Simulation summary

Calculations on wurtzite GaAs with DD-r2SCANH with spin-orbit coupling yield an excess of the least direct gap over the band gap by DD-r2SCANH of 0.00 eV.
Calculations on SbBF8 in Cmcm with DD-r2SCANH with spin-orbit coupling yield an excess of the least direct gap over the band gap by DD-r2SCANH of 0.00 eV.
Calculations on Ti3GeO8 in C222 with DD-r2SCANH with spin-orbit coupling yield an excess of the least direct gap over the band gap by DD-r2SCANH of 0.00 eV.
Calculations on Li2Cr2O7 in C2/c with DD-r2SCANH yield an excess of the least direct gap over the band gap by DD-r2SCANH of 0.09 eV.
With DD-r2SCANH with spin-orbit coupling, we obtain for CrCu2Se4 in P-42m an excess of the least direct gap over the band gap by DD-r2SCANH of 0.11 eV.
Calculations on Cu2GaBS4 in I-4 with DD-r2SCANH with spin-orbit coupling yield an excess of the least direct gap over the band gap by DD-r2SCANH of 0.00 eV.
Calculations on SnCdAg2SeS3 in Pc with DD-r2SCANH with spin-orbit coupling yield an excess of the least direct gap over the band gap by DD-r2SCANH of 0.00 eV.
With DD-r2SCANH with spin-orbit coupling, we obtain for Cd5Te4Se in Imm2 an excess of the least direct gap over the band gap by DD-r2SCANH of 0.00 eV.